First-principles data

Task: estimate the r2SCAN result for PtCu₅Au₂ [I4/mmm, #139].
Answer: stiffness matrix element C11 228 GPa, stiffness matrix element C12 148 GPa, stiffness matrix element C13 152 GPa, stiffness matrix element C33 195 GPa, stiffness matrix element C44 69.5 GPa and stiffness matrix element C66 74.7 GPa

Task: estimate the r2SCAN result for FeIrAl₂ [I4/mmm, #139].
Answer: stiffness matrix element C11 303 GPa, stiffness matrix element C12 154 GPa, stiffness matrix element C13 124 GPa, stiffness matrix element C33 389 GPa, stiffness matrix element C44 138 GPa and stiffness matrix element C66 149 GPa